Compound	Symmetry	Method	Imaginary part of the dielectric constant due to interband transitions at 3 eV	Imaginary part of the dielectric constant due to interband transitions at 5 eV
ZrNb3Ga2C2	P3m1	r2SCAN	17	11
UAsTe	P4/nmm	r2SCAN+rVV10	11	9.7